The reaction O-[C3H9Si]* + HfCp(OMe)3 → O-Hf(C5H5)(OMe)2* + [C3H9Si]OMe (HfCp(OMe)3 = (cyclopentadienyl)trimethoxohafnium) at a full inhibitor layer of (dimethylamino)trimethylsilane (bound by SiMe3(NMe2) + H* → SiC3H9* + C2H7N; 2.5 per nm²) on amorphous HfO2 with 6.7 OH per 100 Å² of surface (surface cell area 1.19 nm², p = 10 Pa) was studied in transition-state theory on optB88-vdW//r2SCAN+rVV10 (remark: not checked against measurements; from a constrained structure, not a true saddle; one patch of a glass that a learned potential made; with estimated vibrations), where its log10 of the forward rate constant from the adsorbed state (s⁻¹) at 250 °C equals -5.3.

Within transition-state theory on HSE06-D3(BJ)//r2SCAN+rVV10, the reaction Hf(MeCp)2Me(OMe) → HfC13H17O(Cl)* + CH3* (in which the surface's Si-Cl bond parts, with what it took from the surface in brackets; Hf(MeCp)2Me(OMe) = methoxo(methyl)bis(methylcyclopentadienyl)hafnium) on Si(100)-(2×1):Cl with one Cl per dimer atom (surface cell area 1.18 nm², p = 10 Pa) (remark: r2SCAN+rVV10 missed its lab check on sticking probabilities; with estimated vibrations) is found to have a log10 of the forward rate constant from the adsorbed state (s⁻¹) at 250 °C of -5.8.

The reaction [C3H7O]* + Ru(tmm)(CO)3 → [C3H7O]Ru(tmm)(CO)2* + CO (Ru(tmm)(CO)3 = tricarbonyl(trimethylenemethane)ruthenium) at a full inhibitor layer of isopropanol (bound by iPrOH → C3H7O* + ½ H2; 5.0 per nm²), less one molecule per cell, on TiN(100) (clean surface) (surface cell area 1.78 nm², p = 10 Pa) was studied in transition-state theory on optB88-vdW//r2SCAN+rVV10 (remark: not checked against measurements; from a constrained structure, not a true saddle; its electronic state is in doubt; other bonds change too; with estimated vibrations), where its log10 of the forward rate constant from the adsorbed state (s⁻¹) at 250 °C equals -24.5.

Within transition-state theory on rev-vdW-DF2//r2SCAN+rVV10, the reaction Zr(NMe2)4 → Zr(NMe2)3* + NMe2* (Zr(NMe2)4 = tetrakis(dimethylamido)zirconium) at a full inhibitor layer of aniline (bound by aniline → C6H6N* + ½ H2; 2.7 per nm²) on clean (110) surface of tungsten (surface cell area 1.48 nm², p = 10 Pa) (remark: not checked against measurements; an unconfirmed saddle; with estimated vibrations) is found to have a log10 of the forward rate constant from the adsorbed state (s⁻¹) at 250 °C of -11.7.

The reaction MoO2Cl2 → MoO2Cl* + Cl* at a full inhibitor layer of aniline (bound by aniline → C6H6N* + ½ H2; 3.7 per nm²) on bare Cu(110) (1.08 nm² cell, gas at 10 Pa) was studied in transition-state theory on optB88-vdW//r2SCAN+rVV10 (remark: not checked against measurements; an inhibitor lifts off the surface, over an unknown barrier; from a constrained structure, not a true saddle; includes a rearrangement of the surface; the inhibitors move aside, over an unknown barrier; the top may be a constrained point on the way into the layer; with estimated vibrations), where its log10 of the forward rate constant from the adsorbed state (s⁻¹) at 400 °C equals -0.6.

The reaction F* + Hf(OtBu)4 → OtBu* + HfF(OtBu)3 (Hf(OtBu)4 = tetrakis(tert-butoxo)hafnium) on a-Si3N4 with 4.3 F/nm² and 4.3 NH/nm² (surface cell area 1.16 nm², p = 10 Pa) was studied in transition-state theory on optB88-vdW//r2SCAN+rVV10 (remark: r2SCAN+rVV10 missed its lab check on sticking probabilities; crowded by its periodic images; its edge-sharing tetrahedra may be unusually reactive; one patch of a glass that a learned potential made; the slab has a lower form; with estimated vibrations), where its log10 of the forward rate constant from the adsorbed state (s⁻¹) at 250 °C equals -0.7.

The reaction MoOF3* + H2 → MoHF3(OH)* on amorphous Al2O3 with 7.2 OH per nm², carrying the product of O-H* + MoOF4 → O-MoOF3* + HF (1.11 nm² cell, gas at 10 Pa) was studied in transition-state theory on optB88-vdW//r2SCAN+rVV10 (remark: not checked against measurements; a lower path may exist; one patch of a glass that a learned potential made; the slab has a lower form; with estimated vibrations), where its log10 of the forward rate constant from the adsorbed state (s⁻¹) at 250 °C equals -10.2.

Within transition-state theory on rev-vdW-DF2//r2SCAN+rVV10, the reaction Hf(NMe2)4 → Hf(NMe2)3* + NMe2* (Hf(NMe2)4 = tetrakis(dimethylamido)hafnium) at a full inhibitor layer of butyltrihydroxysilane (bound by Si(nBu)(OH)3 → SiC4H11O3* + ½ H2; 5.1 per nm²) on clean (0001) surface of ruthenium (surface cell area 1.57 nm², p = 10 Pa) (remark: not checked against measurements; a surface atom is drawn up, over an unknown barrier; from a constrained structure, not a true saddle; includes a rearrangement of the surface; its electronic state is in doubt; the inhibitors move aside, over an unknown barrier; with estimated vibrations) is found to have a log10 of the forward rate constant from the adsorbed state (s⁻¹) at 250 °C of -57.3.

Within transition-state theory on ωB97M-V//r2SCAN+rVV10, the reaction O-H* + SiH2I2 → O-SiHI2* + H2 at a full inhibitor layer of (dimethylamino)trimethylsilane (bound by SiMe3(NMe2) + H* → SiC3H9* + C2H7N; 2.8 per nm²) on amorphous SiO2 with 4.1 OH per 100 Å² of surface (surface cell area 1.45 nm², p = 10 Pa) (remark: not checked against measurements; one patch of a glass that a learned potential made; the slab has a lower form; with estimated vibrations) is found to have a log10 of the forward rate constant from the adsorbed state (s⁻¹) at 400 °C of -4.3.

The reaction Ru(C5H5)* + H2 → RuH* + CpH on a-TiO2 with 4.1 OH nm⁻², bearing O-Ru(C5H5)* from O-H* + RuCp2 → O-Ru(C5H5)* + CpH (surface cell area 1.46 nm², p = 10 Pa) was studied in transition-state theory on optB88-vdW//r2SCAN+rVV10 (remark: not checked against measurements; a higher saddle may lie on the way; includes a rearrangement of the surface; one patch of a glass that a learned potential made; the adsorbed and transition states count from slightly different forms of the surface; the reference surface relaxed to a lower form; with estimated vibrations), where its log10 of the forward rate constant from the adsorbed state (s⁻¹) at 250 °C equals 0.6.

The reaction MoO2Cl2 → MoOCl2* + O* at a full inhibitor layer of butanethiol (bound by BuSH → C4H9S* + ½ H2; 6.5 per nm²), less one molecule per cell, on bare NiAl(110) (0.92 nm² cell, gas at 10 Pa) was studied in transition-state theory on optB88-vdW//r2SCAN+rVV10 (remark: not checked against measurements; from a constrained structure, not a true saddle; the adsorbed precursor is ionized, so this holds only at about one per cell; the inhibitors move aside, over an unknown barrier; the rate leaves out the wait in a deeper state, so may be far too fast; the reference layer relaxed to a lower form; the top may be a constrained point on the way into the layer; with estimated vibrations), where its log10 of the forward rate constant from the adsorbed state (s⁻¹) at 400 °C equals 5.3.

Within transition-state theory on r2SCAN+rVV10, the reaction Ru(dmbd)(CO)3 → C9H9O3Ru* + H* (by C-H scission, on the surface's metal atoms; Ru(dmbd)(CO)3 = tricarbonyl(2,3-dimethylbutadiene)ruthenium) on Mo(110), with half a layer of O in threefold hollows (2×1) (1.12 nm² cell, gas at 10 Pa) (remark: this method missed its lab check on sticking probabilities; includes a rearrangement of the surface) is found to have a log10 of the forward rate constant from the adsorbed state (s⁻¹) at 250 °C of -2.6.